bcc Mo(110)/melt-quenched Ti2ON/bcc Mo(110) junction with a Ti2ON thickness of about 10 Å, the lowest in energy of 3 small samples, listed from the bottom up, close-packed rows parallel by r2SCAN + Landauer transport (remark: this method missed its lab check on sharp joins of pure metals; a learned potential made the glass) -> specific resistance 4.19 fΩ m², mean electron reflection probability 82.9 %, Landauer conductance per area 0.1977 ×10¹⁵ S/m²
bcc Mo(110) / Hf-terminated CuAl2-type Hf2Si(110) junction, listed from the bottom up, matched at 10:3 surface cells, strained by up to 1%, close-packed rows parallel by PBEsol + Landauer transport (remark: the same calculation in r2SCAN missed its lab check on sharp joins of pure metals; an idealized interface; a lower structure may exist) -> specific resistance 4.23 fΩ m², mean electron reflection probability (incident from the lower Mo) 86.6 %, mean electron reflection probability (incident from the upper Hf2Si) 46.3 %, Landauer conductance per area 0.1573 ×10¹⁵ S/m²
Σ19 (532)[-111] symmetric tilt grain boundary in fcc Rh by LAK + Landauer transport (remark: the same calculation in r2SCAN missed its lab check) -> specific resistance 0.425 fΩ m², mean electron reflection probability 49.8 %, Landauer conductance per area 1.170 ×10¹⁵ S/m²
the CsCl-type RhAl(110) / 8 C atoms per nm² / CsCl-type RhAl(110) junction, listed from the bottom up, close-packed rows parallel by PBEsol + Landauer transport (remark: the same calculation in r2SCAN missed its lab check on sharp joins of pure metals; an idealized interface) -> specific resistance 1.88 fΩ m², mean electron reflection probability 44.1 %, Landauer conductance per area 0.2352 ×10¹⁵ S/m²
the bcc W(110) / 12.3 C atoms per nm² / bcc W(110) junction, listed from the bottom up, close-packed rows parallel by LAK + Landauer transport (remark: the same calculation in r2SCAN missed its lab check on sharp joins of pure metals; an idealized interface) -> specific resistance 1.41 fΩ m², mean electron reflection probability 49.6 %, Landauer conductance per area 0.3510 ×10¹⁵ S/m²
Σ33 (714)[11-2] symmetric tilt grain boundary in fcc Al by r2SCAN + Landauer transport (remark: this method missed its lab check) -> specific resistance 0.389 fΩ m², mean electron reflection probability 35.3 %, Landauer conductance per area 0.9074 ×10¹⁵ S/m²
(201)[010] symmetric tilt grain boundary in C11b MoSi2 by PBEsol + Landauer transport (remark: the same calculation in r2SCAN missed its lab check on pure metals' clean boundaries; sensitive to the cell, as the crystal has few channels) -> specific resistance 10.6 fΩ m², mean electron reflection probability 57.6 %, Landauer conductance per area 0.05441 ×10¹⁵ S/m²
Σ19 (331)[1-10] symmetric tilt grain boundary in CsCl-type IrAl by LAK + Landauer transport (remark: the same calculation in r2SCAN missed its lab check on pure metals' clean boundaries; may not be converged) -> specific resistance 9.49 fΩ m², mean electron reflection probability 72.8 %, Landauer conductance per area 0.07671 ×10¹⁵ S/m²
bcc Mo(110) / 7.1 F atoms per nm² / bcc W(110) junction, listed from the bottom up, strained by up to 0.3%, close-packed rows parallel by r2SCAN + Landauer transport (remark: this method missed its lab check on sharp joins of pure metals; an idealized interface) -> specific resistance 1.28 fΩ m², mean electron reflection probability (incident from the lower Mo) 62.8 %, mean electron reflection probability (incident from the upper W) 46.8 %, Landauer conductance per area 0.4296 ×10¹⁵ S/m²
junction of one Al-terminated and one Al2-terminated θ-CuAl2(110) electrode separated by a layer of Cl with an areal density of 11.5 atoms nm⁻², listed from the bottom up, close-packed rows parallel by PBEsol + Landauer transport (remark: the same calculation in r2SCAN missed its lab check on sharp joins of pure metals; an idealized interface; may not be converged; tunneling, so only an order of magnitude; a lower structure may exist) -> specific resistance 1520 fΩ m², mean electron reflection probability 99.9 %, Landauer conductance per area 0.0006596 ×10¹⁵ S/m²
Al-terminated θ-CuAl2(110) / CsCl-type IrAl(110) junction, listed from the bottom up, matched at 5:8 surface cells, strained by up to 0.1%, each crystal's close-packed rows turned from the last one's by 22° by LAK + Landauer transport (remark: the same calculation in r2SCAN missed its lab check on sharp joins of pure metals; an idealized interface; may not be converged; a lower structure may exist) -> specific resistance 6.58 fΩ m², mean electron reflection probability (incident from the lower CuAl2) 87.3 %, mean electron reflection probability (incident from the upper IrAl) 60.0 %, Landauer conductance per area 0.1119 ×10¹⁵ S/m²
asymmetric Σ3 (55-1)/(117) grain boundary with a [1-10] tilt axis in bcc Mo by r2SCAN + Landauer transport (remark: this method missed its lab check; may not be converged) -> specific resistance 0.909 fΩ m², mean electron reflection probability (incident from the (55-1) grain) 51.0 %, mean electron reflection probability (incident from the (117) grain) 53.5 %, Landauer conductance per area 0.5749 ×10¹⁵ S/m²
Ni substituting for Al at the asymmetric 52.2° grain boundary (3 -4 0)/(2 -11 10) (Σ75) in CsCl-type NiAl, lowest arrangement found, 6.5 antisite atoms per nm² by r2SCAN + Landauer transport (remark: this method missed its lab check on pure metals' clean boundaries; a lower structure may exist; may depend on the cell's size; may not be converged) -> specific resistance 0.878 fΩ m², mean electron reflection probability (incident from the (3 -4 0) grain) 47.3 %, mean electron reflection probability (incident from the (2 -11 10) grain) 47.7 %, Landauer conductance per area 0.5410 ×10¹⁵ S/m²
Σ13 (431)[-111] symmetric tilt grain boundary in rock-salt TiN by r2SCAN + Landauer transport (remark: this method missed its lab check on pure metals' clean boundaries; may not be converged) -> specific resistance 0.942 fΩ m², mean electron reflection probability 54.5 %, Landauer conductance per area 0.5786 ×10¹⁵ S/m²
(10-15)[1-210] symmetric tilt grain boundary of hcp Ru by LAK + Landauer transport (remark: the same calculation in r2SCAN missed its lab check) -> specific resistance 0.694 fΩ m², mean electron reflection probability 54.8 %, Landauer conductance per area 0.7901 ×10¹⁵ S/m²
the bcc Mo(110) / about 10 Å of melt-quenched Ta3SiN2 / bcc Mo(110) junction, the lowest in energy of 3 small samples, listed from the bottom up, close-packed rows parallel by LAK + Landauer transport (remark: the same calculation in r2SCAN missed its lab check on sharp joins of pure metals; a learned potential made the glass) -> specific resistance 3.99 fΩ m², mean electron reflection probability 81.6 %, Landauer conductance per area 0.2048 ×10¹⁵ S/m²